Calculated properties

Crystal	Space group	System	Theory	Remark	Result
C-type yttrium sesquioxide	-	Sb_Y center, charge -3, spin 1/2, on the Y site with 6 O at a mean 2.28 Å, about C2 symmetry, nucleus: O with 3 Y at 2.12 to 2.19 Å, 3.32 Å from the atom with the most spin, mean of 2 alike	r2SCAN on HSE06 geometries	this charge is never the stable one; the sign means little, as η is near 1	quadrupolar coupling constant χ of oxygen-17 1.14 MHz
Ni3Al (trinickel aluminide)	Pm-3m, no. 221	P_i center, PH3 and H2 partial pressures of 1 bar each, compound formation neglected	r2SCAN+rVV10 on rescaled r2SCAN geometries	not checked against measurements; run without spin, though r2SCAN would give the crystal moments; beyond the dilute limit, so only a formal value	common logarithm of the equilibrium P-to-host atom ratio in solid solution at 800 °C -1.4
amorphous SiOCN with 11% H (modelled as Si40O40N18C10H14)	-	reaction Si-O + HBr → Si-Br + H-O of one molecule with one Si-O bond, at one 1.62 Å bond picked as typical, with the attacked Si bonded to 3 O and 1 N, and the leaving O to 2 Si at an angle of 120° to the bond, with the molecule beside it, before it reacts	r2SCAN+rVV10	the glass is a bond-switching model	q_Bader(attacked Si) 3.21 e; leaving O Bader charge -1.64 e; Bader charge of the bromine from the molecule -0.24 e; Bader effective charge of the H atom that undergoes transfer 0.24 e
α-cristobalite SiO2(101) with 4.9 single silanols per nm²	-	band of the rock of CH3 bonded to N (the 3rd highest in wavenumber of 3 such; 4 modes per cell) at the reacting site after the step O-H* + HfCp(NMe2)3 → O-Hf(C5H5)(NMe2)2* + HNMe2, 1.6 nm² cell	r2SCAN+rVV10	such values missed their lab check in r2SCAN+rVV10; the product may have lower forms	min. harmonic freq. in the band 1071 cm-1; harmonic wavenumber of the highest mode in the band 1105 cm-1
ZrSi2	Cmcm	C49 structure, axes c < a < b, in shear on (010) along [001], other stresses relaxed	r2SCAN meta-GGA	-	τ_true at shear strain γ = 1.4% 1.54 GPa; τ_true at shear strain γ = 3.5% 3.84 GPa; τ_true at shear strain γ = 7% 7.61 GPa; τ_true at shear strain γ = 10.5% 11.1 GPa; τ_true at shear strain γ = 14% 14.0 GPa; τ_true at shear strain γ = 15.8% 14.9 GPa
rutile tin(IV) oxide	-	vanadium substitutional on Sn, most stable geometry for each charge state	DD-r2SCAN	not checked against measurements	relaxation volume ΔV_rel of the 0 charge state -6.9 Å^3
GaN (gallium mononitride)	P63mc, no. 186	N knock-on, wurtzite, PKA bonded to 4 Ga, 192-atom supercell at 0 K, recoil direction [0.45 -1 0.55 0.56], 32° from the direction to a bonded neighbor, impact parameter 1.0 Å with the Ga atom 1.6 Å ahead	r2SCAN molecular dynamics	not checked against measurements	E_stored (relaxed defects, E_PKA = 15.7 eV) 7.48 eV; E_stored (relaxed defects, E_PKA = 17.2 eV) 7.47 eV
molybdenum at the coincidence-lattice interface of rhodium (111) with the nitrogen-terminated (111) face of TiN	-	A = 1.00 nm² per solute, coincidence lattice of 16:13 surface meshes, azimuthal rotation 13.9°, TiN strained by -0.4% and -0.4%	r2SCAN meta-GGA	not checked against measurements; an idealized interface, with no sites tried inside the TiN; the host has moments that may be an artifact	free-surface segregation energy of a solute from a substitutional site in bulk Rh to the TiN fracture surface (negative if bound) 0.37 eV
one adsorbed Y atom on an W(100) substrate	-	-	transition-state theory on PBEsol with r2SCAN+rVV10's prefactor	the same calculation in r2SCAN+rVV10 missed its lab check on barriers	site-to-site jump frequency per path along the easiest direction at 25 °C 0.0074 s⁻¹; site-to-site jump frequency per path along the easiest direction at 100 °C 6.4 s⁻¹; site-to-site jump frequency per path along the easiest direction at 250 °C 14000 s⁻¹; site-to-site jump frequency per path along the easiest direction at 400 °C 1e+06 s⁻¹
monoclinic HfO2	P21/c	Sc on Hf's site next to interstitial Li, charge +1, spin 1/2, about C1 symmetry, nucleus: Li with 5 O at 1.83 to 2.14 Å, 1 Sc at 2.43 Å and 2 Hf at 2.66 to 2.81 Å, part of the defect, 2.14 Å from the atom with the most spin	DD-PBE0 on HSE06 geometries	-	isotropic hyperfine constant a(⁷Li) -3.61 MHz; ⁷Li dipolar hyperfine coupling T (A∥ = a_iso + 2T) 2.09 MHz; ⁷Li quadrupolar coupling constant CQ 0.21 MHz; local spin population from Voronoi analysis -0.004 electrons
otherwise H-covered Si(110)	-	reaction GeCl3* + H* → GeCl2* + HCl(g) (elimination from an adsorbed fragment; the group's Cl leaves with the other site's H, and its Ge atom bonds to that site) at two bonded surface atoms (Ge-GeCl3 and Ge-H), 1.25 nm² cell	rev-vdW-DF2//r2SCAN+rVV10	not checked against measurements; the saddle may be that of another motion	activation energy 1.67 eV; reverse energy barrier from the product state before desorption 0.04 eV; maximum rise in energy from any state to a later one on the full reaction and desorption profile 1.90 eV
gas-phase dissociative electron attachment e⁻ + Ru(allyl)Cl(CO) → Ru(allyl)(CO) + Cl⁻	-	-	CCSD(T)//ωB97X-D3(BJ)	not checked against measurements; some of this molecule's thresholds have a large triples correction	thermochemical reaction threshold ΔE(0 K) 0.59 eV
OsAl	Pm-3m	dissolved Re, rich limits set by the pure elements or spontaneous vacancies, ignoring other compounds	RPBE on r2SCAN geometries	the same calculation in r2SCAN missed its lab check; this route is in doubt	equilibrium activation energy for diffusion by the Os vacancy mechanism, relative to its most stable site (Os-rich limit) 4.40 eV; Al-rich equilibrium activation enthalpy of diffusion via V_Os, with its most stable site as the zero of energy 3.16 eV
metal-ferroelectric-metal stack of (001)-oriented P4mm PbTiO3 and Cr(001) electrodes at zero bias	-	16 cation planes thick, ending in TiO2 below and PbO above, bcc Cr strained to fit the film, abrupt single-domain model	spin-polarized r2SCAN+rVV10 on geometries relaxed without spin	not checked against measurements; an energy is sensitive to spin	[E(P↑) − E(P↓)]/A -0.29 J m⁻²
4H-SiC	P63mc	Mg on Si's site next to interstitial C, 4H polytype, charge -1, spin 1/2, on the quasi-cubic site of Si, about Cs symmetry, nucleus: Mg with 5 C at 2.05 to 2.22 Å, part of the defect, 2.22 Å from the atom with the most spin	HSE06 hybrid DFT	the isotropic part lacks core polarization	²⁵Mg Fermi contact term a_iso 0.91 MHz; b(²⁵Mg) = (A∥ − a)/2 0.10 MHz
interstitial O in amorphous InGaZnO4 of low density (5.24 g/cm³)	-	mean over sites	r2SCAN meta-GGA	a learned potential made the glass; not checked against measurements; it may sooner change its charge at most sites; a lower hop is often missed	lowest single-hop barrier (charge 0, the O-O bond passes to another pair of O) 1.05 eV
Ru(0001), with a quarter layer of O in hcp hollows (2×2)	-	band of the antisymmetric C-H stretch of CH3 bonded to Al (2 modes per cell) at the reacting site after the step AlMe3 → AlMe2* + Me*, 1.0 nm² cell	r2SCAN+rVV10	such values missed their lab check in r2SCAN+rVV10; the product may have lower forms	min. harmonic freq. in the band 3079 cm-1; harmonic wavenumber of the highest mode in the band 3092 cm-1
beta-trisilicon tetranitride	P63/m, no. 176	Ti_Si–Al_Si pair, charge 0, spin 1/2, about C1 symmetry, nucleus: N with 2 Si at 1.77 Å and 1 Al at 1.90 Å, with the most spin	HSE06 hybrid DFT	-	principal component of A(¹⁴N) with the smallest absolute value -9.50 MHz; ¹⁴N principal hyperfine coupling constant (middle by magnitude) -9.58 MHz; ¹⁴N hyperfine A-tensor eigenvalue with the largest absolute value 92.6 MHz; core-polarization correction to the ¹⁴N Fermi-contact hyperfine coupling -33.9 MHz
clean GaSb(110)	-	reaction PH3(g) → PH2* + H* (dissociative adsorption; PH2 goes to the Ga atom and H to the Sb atom) at two bonded surface atoms (bare Ga and bare Sb), 1.58 nm² cell	r2SCAN+rVV10	this method missed its lab check on barriers	activation barrier relative to the adsorbed state 1.44 eV; ETS relative to separated reactants 0.64 eV; backward reaction barrier 0.69 eV
AlN (aluminium nitride)	-	Zr_Al–S_N pair, charge 0, spin 1, about C3v symmetry, nucleus: N with 3 Al at 1.83 to 1.87 Å and 1 Zr at 2.12 Å, 2.12 Å from the atom with the most spin, mean of 3 alike	HSE06 hybrid DFT	-	¹⁴N isotropic hyperfine coupling constant -1.16 MHz; ¹⁴N anisotropic hyperfine constant b (A∥ = a + 2b) 1.21 MHz; e²Qq/h (¹⁴N) -0.96 MHz; electric field gradient asymmetry parameter 0.26; local spin population from Voronoi analysis 0.066 electrons; s-orbital spin population in the atom's PAW sphere -0.001 electrons
Rh (elemental rhodium)	Fm-3m, no. 225	random substitution of rhodium by tin, concentration of 5.8 per 100 host sites	DFT (PBEsol)	-	typical Sn–Sn NN distance 3.49 angstrom; typical separation of Sn from its nearest Rh neighbour 2.67 angstrom; typical Rh–Rh NN distance 2.64 angstrom
stepped V(110) surface with a single Ag adatom at a close-packed step	-	-	RPBE	the same calculation in r2SCAN+rVV10 missed its lab check on metal adatoms; the program warned about an electronic state	step-foot adsorption energy, E_ads = E(slab+atom) − E(slab) − E(atom) -2.643 eV
AlAs (aluminium arsenide)	-	V_Al–O_As pair, -2 charge state, C_3v configuration	RPBE at r2SCAN's lattice	-	mean O–Al distance over 3 neighbors of the defect O atom in a 64-site cell with one k-point 1.937 angstrom
one adsorbed W atom on an Ti(0001) substrate	-	-	transition-state theory on PBEsol	the same calculation in r2SCAN+rVV10 missed its lab check on barriers; the program warned about an electronic state; functionals disagree on its spin; the prefactor is assumed, and may be tenfold off	exchange frequency per pathway with a surface atom at 25 °C 100 s⁻¹; exchange frequency per pathway with a surface atom at 100 °C 11000 s⁻¹; exchange frequency per pathway with a surface atom at 250 °C 2.4e+06 s⁻¹; exchange frequency per pathway with a surface atom at 400 °C 4.7e+07 s⁻¹